DFT results

crystal & space group & case & functional & remark & result \\
\hline
InGaZnO$_4$ in the amorphous phase & - & O atom (bonded to 2 In, 1 Ga and 1 Zn; 2.60 Å from the defect) at an O vacancy holding two H (charge 0; as two H on metals; the missing O was bonded to 3 In and 1 Zn; nearest metals Zn at 1.9 Å, In at 2.2 Å, In at 2.2 Å, In at 2.3 Å and Zn at 3.0 Å) & r²SCAN & such values missed their lab check; a learned potential made the glass; the sign means little, as η is near 1 & ¹⁷O C_Q -3.07 MHz; EFG asymmetry parameter η 0.97 \\
HfO$_2$/SiO$_2$ (IL)/Si(110) & - & O atom (bonded to 2 Si at 1.60 to 1.69 Å with an angle of 140°; 3.3 Å from the defect's centre; 0.7 Å into the amorphous SiO2 from the Si/SiO2 interface at the channel's upper face) at a Si dangling bond (backed by three Si, a centre of the Pb family) (charge -1; 0.4 Å into the Si from the Si/SiO2 interface at the channel's upper face) in a stack & HSE06 ΔSCF & atoms' shifts narrowly missed their lab check; one small model of the interface & change in the same atom's O 1s binding energy on introducing the defect -0.48 eV \\
ferroelectric orthorhombic HfO$_2$ & - & P$_{\mathrm{i}}$ center, ground-state configuration along the migration path & r²SCAN & a rival form or path lies close; not checked against measurements & algebraically smallest eigenvalue of P$_{ij}$, the elastic dipole tensor, in the -1 charge state with E$_F$ at the valence-band edge (positive if the crystal expands) 19.2 eV; elastic dipole P$_{mid}$ (intermediate eigenvalue, positive for outward expansion of the crystal), charge -1, E$_F$ = VBM 33.7 eV; elastic dipole tensor, max. principal value (q = -1, E$_F$ at VBM, > 0 for expansion) 38.9 eV \\
organosilicate glass (SiCOH) with one methyl group to three Si (modelled as Si30C10O55H30) & - & one HF molecule, at one cell's bottleneck, centred 2.5 Å from the nearest atom of the undisturbed glass, closest contact H to O 2.26 Å & transition-state theory on r²SCAN+rVV10 & not checked against measurements; the glass is a bond-switching model; a lower path may be missing; uncertain by an order of magnitude or more; a real film may be far more permeable & log10 of that cell's dilute-gas permeability in mol/(m s Pa) at 200 °C -10.8; log10 of that cell's dilute-gas permeability in mol/(m s Pa) at 400 °C -11.5 \\
CNH2 adsorbed on Ni/Si-terminated NiSi(111) & - & - & rev-vdW-DF2 & this method missed its lab check & E$_f$ [CH$_4$(g)/NH$_3$(g)/H$_2$(g) reference] 1.34 eV \\
YIrGe & Pnma & r2SCAN structure, axes b < a < c & HSE & - & Sharvin conductance per unit area through the (001) plane 0.182 ×10¹⁵ S/m²; Sharvin conductance per unit area through the (100) plane 0.165 ×10¹⁵ S/m²; Sharvin conductance per unit area through the (010) plane 0.220 ×10¹⁵ S/m²; Sharvin conductance per unit area through the (110) plane 0.205 ×10¹⁵ S/m²; Sharvin conductance per unit area through the (101) plane 0.178 ×10¹⁵ S/m²; Sharvin conductance per unit area through the (011) plane 0.226 ×10¹⁵ S/m² \\
CH$_3$NC(CH$_3$)NCH$_2$ adsorbed on (100)-oriented, Co/Si-terminated CoSi after prior adsorption of 6.8 SiCl per nm² & - & supercell area of 1.17 nm² & RPBE//rev-vdW-DF2 & the same calculation in rev-vdW-DF2 missed its lab check on clean surfaces; the layer rearranges into a higher form than its reference, and a lower one may exist; an adsorbed state may be short-lived; the layer has a lower arrangement that the search missed & binding energy to the surface (negative if bound) 0.50 eV; change in E$_{ads}$ with respect to the pristine surface (positive = less strongly bound) 2.32 eV \\
wurtzite AlN with 25% Be and 25% Ge on the cation sublattice & - & fully relaxed Al$_{24}$Be$_{12}$Ge$_{12}$N$_{48}$ supercell, one special quasi-random structure & HSE & the same calculation in r2SCAN+rVV10 missed its lab check & electromechanical coupling coefficient k_t² 2.6 % \\
HfO$_2$:La,Ge (antipolar Pbca, La = 12.5% of cations, Ge = 6.25% of cations, compensating V_O = 3.12% of O sites) & - & fully relaxed Hf$_{26}$La$_4$Ge$_2$O$_{62}$ supercell, one special quasi-random structure & r²SCAN+rVV10 & - & volume/cation 34.15 Å3 \\
interstitial H near the interface of orthorhombic Hf0.5Zr0.5O2(100) on amorphous SiO2 & - & 4.1 Å into the orthorhombic Hf0.5Zr0.5O2 from interface 2, bonded to 1 O at charge +1, bonded to 1 Hf + 2 Zr at charge -1, Fermi level at the VBM of orthorhombic Hf0.5Zr0.5O2, against H2 molecules & HSE & one site in one model; the H stays a proton, with its electrons on the stack's own atoms; not checked against measurements & ΔH$_f$ (q = 0) 2.55 eV \\
electron-impact cracking of BiI$_3$ gas to BiI$_2$⁺ + I + 2e⁻ & - & - & B2GP-PLYP-D3(BJ)//ωB97X-D3(BJ) & not checked against measurements & thermodynamic threshold (T = 0 K) 9.63 eV \\
amorphous phase of In-Ga-Zn-O with 1:3:2 cation stoichiometry & - & In atom (neighbours O at 2.18, 2.19, 2.20, 2.21, 2.24 and 2.31 Å; nearest metal In at 3.27 Å; 4.57 Å from the defect) at an O vacancy holding two H (charge +1; as one H on metal and a hydroxyl; the missing O was bonded to 2 Ga and 2 Zn; nearest metals Zn at 1.7 Å, Ga at 1.9 Å, Ga at 2.3 Å, Zn at 2.5 Å and Ga at 3.4 Å) & LAK on r²SCAN geometries & a learned potential made the glass; it may ionize in a larger cell; this form is never the stable one in HSE06 & s-like net spin within the atom's PAW radius 0.009 electrons; p-electron spin moment of the atom within its PAW sphere 0.003 electrons; d-projected spin population within the atomic PAW sphere 0.001 electrons \\
amorphous Si3N4 with 4.3 NH2 and 4.3 NH per nm² & - & surface N atom (bonded to 2 H and Si, and to Zr of the adsorbate; donating 2 H bonds to N; 0.8 Å below the adsorbate-free surface's top heavy atom) beside intact adsorbed ZrCp(NMe2)3, coverage 0.86 per nm² & r²SCAN+rVV10 & one small patch, and a learned potential made the glass; the surface is metastable, as it has a lower form; partly dissociated, with a bond stretched by over 18%; a bond of the surface opens & shortest N-H bond distance 1.02 Å; length of the longest nitrogen–hydrogen bond 1.04 Å; r(N-Si) 1.77 Å; surface–adsorbate N–Zr bond length 2.39 Å; d$_{min}$(H···N) as H-bond donor 1.77 Å \\
zinc-blende Ge$_{0.5}$Si$_{0.5}$ & - & In$_{\mathrm{Ge}}$ center, ordered cell, defect charge -1 & r²SCAN + T-matrix & not checked against measurements; the real, disordered material conducts heat much less well & resonance frequency for phonon scattering 2.3 THz \\
gas-phase reaction MgCp(OSiMe3) → MgCp + OSiMe3 & - & - & a collision-limit estimate on r²SCAN-D4//PBE0-D3(BJ) & not checked against measurements & log10 of an upper bound on the high-pressure rate constant in s⁻¹ at 200 °C -31.4; log10 of an upper bound on the high-pressure rate constant in s⁻¹ at 300 °C -22.5; log10 of an upper bound on the high-pressure rate constant in s⁻¹ at 400 °C -16.2 \\
parallel-stacked bilayer MoS$_2$ along the AbA BcB → AbA CaC sliding path & - & stacking order: bottom → top, anions: uppercase & optB86b-vdW & not checked against measurements; sensitive to the choice of valence shells & Frenkel-Kontorova shear soliton energy 0.939 eV/nm; tensile domain-wall energy per unit length in the FK model 1.518 eV/nm; tensile domain wall thickness in the FK model 6.36 nm \\
the gas-phase reaction TiH(NEtMe)3 → Ti(NEtMe)2 + HNEtMe & - & - & PBE0-D3(BJ) & not checked against measurements & ΔrH(298 K) 224.9 kJ mol⁻¹; entropy of reaction at 298 K and 1 bar 208 J/(mol K) \\
Ru2B3 & P63/mmc & - & r²SCAN with spin–orbit coupling + Boltzmann transport & the same calculation in r2SCAN missed its lab check & electrical resistivity due to phonon scattering at 373 K, current along a 5.92 μΩ·cm; phonon-limited electrical resistivity along c at 373 K 12.0 μΩ·cm; directionally averaged electron-phonon resistivity at 373 K 7.12 μΩ·cm \\
amorphous phase of In-Ga-Zn-O with 1:1:2 cation stoichiometry & - & Zn atom (neighbours O at 1.97, 2.03 and 2.11 Å; H at 1.64 Å; nearest metal Zn at 2.77 Å; 1.64 Å from the defect) at interstitial H (charge -1; as H on metal; nearest metals Zn at 1.6 Å, Zn at 1.9 Å, Zn at 2.6 Å, Ga at 2.8 Å and Zn at 3.2 Å) & HSE06 ΔSCF on r²SCAN geometries & not checked against measurements; a learned potential made the glass; usually not the lowest form at this charge; without the cell's charged background, about 0.2 eV higher per unit of positive charge & Zn 2p XPS binding energy shift vs. the mean over Zn atoms in the defect-free film 0.73 eV \\
aqueous cleavage of the Si-H bond of Si(AsH2)(SiH3)(OH)-H (a cluster model of silicon with arsenic) by HF2⁻ & - & associative attack at 1 molar etchant, with 3 more water molecules included explicitly & B3LYP-D4/C-PCM & this method missed its lab check & increase in Gibbs energy at 25 °C across the pair of points setting the barrier in ωB97M-V 74.0 kJ mol⁻¹ \\
Al$_3$Sc & Pm-3m & free-standing wire, 1.68 nm across and running along [111],, modeled as a periodic Al$_{69}$Sc$_{23}$ cell of 92 atoms & r²SCAN & this method missed its lab check on elements' work functions & work function 3.86 eV \\
rock-salt Al$_{0.67}$Sc$_{0.33}$N doped with 8.33 at.% Lu (cation basis) & - & fully relaxed Al$_{28}$Sc$_{16}$Lu$_4$N$_{48}$ supercell, one special quasi-random structure & r²SCAN+rVV10 & - & mean Bader charge on Al atoms 2.52 e; mean Bader charge on Sc atoms 1.89 e; mean Bader charge on Lu atoms 1.93 e; mean Bader charge on N atoms -2.26 e \\
amorphous Si$_3$N$_4$ with one added Ca atom & - & E$_F$ = E$_{CBM}$ − E$_g$/2 & r²SCAN & not checked against measurements; a learned potential made the glass; no lower charge was tried; the guest binds to a flaw of the glass in some cells & thermodynamically stable charge state 0.00 e \\
clean Ru(0001) & - & Cl atom (bonded to W, and to 2 Ru of the surface; one of 2 alike) of intact adsorbed WCl5, coverage 0.99 × 10¹⁴ cm⁻² & r²SCAN on r²SCAN+rVV10 geometries & at best metastable, as a reacted form is lower & ground-state partial charge on Cl from Bader analysis -0.50 e; Q$_{Bader}$ of Cl (final state, incl. core-hole charge) -0.04 e; Bader electrons gained by the adsorbate upon core-hole creation (overestimates the charge transfer) 0.68 \\